{"compound": "the gas-phase reaction SiCl2(AsH3) → SiCl2 + AsH3", "method": "PBE0-D3(BJ)", "Si-As distance to the leaving ligand in the reactant [Å]": 2.653, "total Wiberg-Mayer bond order to the leaving ligand": 0.56, "relaxed force constant of the bond that breaks [N/m]": 30, "Bader charge on the leaving ligand in the reactant [e]": 0.15, "electronic dissociation energy to unrelaxed fragments [kJ/mol]": 51}